[r2SCAN] TaN (space group P-62m): signed spin polarisation of the current (majority +, minority −) = 0.00 %, lowest intraband plasma frequency over all polarization directions = 3.21 eV, intraband plasma frequency maximised over crystal directions = 3.26 eV, resistivity scaling figure of merit ρ0 × λ = 36.2 10⁻¹⁶ Ω m², resistivity times electron mean free path along the axis where the product is smallest = 34.8 10⁻¹⁶ Ω m², worst-axis ρλ product = 39.5 10⁻¹⁶ Ω m²